Calculated properties

t-Hf0.5Zr0.5O2 (101) slab in vacuum (P42/nmc, 5 cation layers), indexed on a 3.6 × 3.6 × 5.2 Å cell, Hf and Zr in alternate planes, with 2 × (O replaced by NH) on each face per 45 Å² cell by one-shot HSE06 on r²SCAN+rVV10 orbitals and geometries (remark: this method missed its lab check; sensitive to the arrangement of H; the k-mesh can miss a band edge) -> bulk-referenced IP of the surface with the higher vacuum energy 7.41 eV, ionisation potential from the bulk valence band maximum at the lower-vacuum-level face 7.37 eV
free-standing (0001) film of 4 cation layers cut from hexagonal (P-3m1) La2O3, indexed on a 3.9 × 3.9 × 6.1 Å cell, at +2% biaxial strain, bare by one-shot HSE06 on r²SCAN+rVV10 orbitals and geometries (remark: this method missed its lab check; the k-mesh can miss a band edge) -> bulk-referenced ionization potential (average of the two surfaces) 5.99 eV
substrate-free film of 4 cation layers cut parallel to (100) from crystalline TiO2 of the α-PbO2 structure type (Pbcn), indexed on a 4.5 × 5.5 × 4.9 Å cell, bare by one-shot HSE06 on r²SCAN+rVV10 orbitals and geometries (remark: not checked against measurements; the k-mesh can miss a band edge) -> mean IE of the two faces 8.83 eV
free-standing ZrO2 slab (parent phase: monoclinic P21/c, orientation: (110), cation layers: 8), at +3% biaxial strain, bare by HSE06 on r²SCAN+rVV10 geometries (remark: this method missed its lab check; the k-mesh can miss a band edge) -> bulk-referenced ionization potential (average of the two surfaces) 6.73 eV
t-HfO2 (001) slab in vacuum (P42/nmc, 4 cation layers), indexed on a 3.6 × 3.6 × 5.2 Å cell, in-plane lattice relaxed, with areas as cut, bare by r²SCAN+rVV10 (remark: not checked against measurements; the film left that phase as it relaxed, and what it became depends on the search; the k-mesh can miss a band edge) -> mean IE of the two faces 8.57 eV, mean of the top- and bottom-surface EAs 3.77 eV, theoretical band gap E_g (counting any surface states) 4.8 eV
isolated slab of 4 cation layers cleaved from bulk rutile GeO2 (P42/mnm) along the (110) plane, 2×1 cell, with 2 H2O taken up on each face per 36 Å² cell by r²SCAN+rVV10 (remark: the same calculation in HSE06 missed its lab check; sensitive to the arrangement of H; the k-mesh can miss a band edge) -> bulk-referenced ionization potential (average of the two surfaces) 6.99 eV
freestanding (110) film of cubic-phase CeO2 (fluorite, space group Fm-3m) with a thickness of 8 cation layers, with 1 × (O replaced by 2 F) on each face per 42 Å² cell by r²SCAN+rVV10 (remark: the same calculation in HSE06 missed its lab check; the k-mesh can miss a band edge) -> bulk-referenced ionization potential (average of the two surfaces) 7.84 eV
free-standing HfO2 slab (parent phase: monoclinic P21/c, orientation: (-111), cation layers: 6), bare, doped with 2 In for Hf and 1 O vacancy per 44 Å² cell, dopants in the middle layers by one-shot HSE06 on r²SCAN+rVV10 orbitals and geometries (remark: not checked against measurements; the k-mesh can miss a band edge) -> ionization energy (IE) on the side with the higher vacuum energy 7.59 eV, surface ionization potential on the side where the vacuum level lies lower 7.47 eV, χ (face with higher E_vac) 3.39 eV, electron affinity χ at the face with the lower vacuum level 3.27 eV, theoretical band gap E_g (counting any surface states) 4.2 eV
a free-standing (11-20) film of 14 cation layers cut from wurtzite (P63mc) ZnO, bare by one-shot HSE06 on r²SCAN+rVV10 orbitals and geometries (remark: this method missed its lab check; the k-mesh can miss a band edge) -> bulk-referenced ionization potential (average of the two surfaces) 7.31 eV
unsupported (100) nanosheet comprising 6 cationic layers of orthorhombic Pca21-ZrO2, polar axis c, 1×2 cell, bare, doped with 2 Gd for Zr and 1 O vacancy per 51 Å² cell, dopants in the middle layers by one-shot HSE06 on r²SCAN+rVV10 orbitals and geometries (remark: not checked against measurements; the doped film is only metastable; the k-mesh can miss a band edge; 4f levels left out) -> ionization energy (IE) on the side with the higher vacuum energy 8.35 eV, surface ionization potential on the side where the vacuum level lies lower 8.01 eV, χ (face with higher E_vac) 3.44 eV, electron affinity χ at the face with the lower vacuum level 3.10 eV, theoretical band gap E_g (counting any surface states) 4.9 eV
free-standing (10-10)-cut membrane of corundum-structured Ga2O3 (R-3c) comprising 7 cationic layers, indexed on a 5.0 × 5.0 × 13.4 Å cell, bare by one-shot HSE06 on r²SCAN+rVV10 orbitals and geometries (remark: this method missed its lab check; the k-mesh can miss a band edge) -> bulk-referenced ionization potential (average of the two surfaces) 8.72 eV
free-standing wurtzite (P6_3mc) AlN(11-20) slab with 10 cation layers, with 1 H2O taken up on each face per 27 Å² cell by r²SCAN+rVV10 (remark: not checked against measurements; sensitive to the arrangement of H; the k-mesh can miss a band edge) -> mean IE of the two faces 5.38 eV, mean of the top- and bottom-surface EAs 2.57 eV, theoretical band gap E_g (counting any surface states) 2.8 eV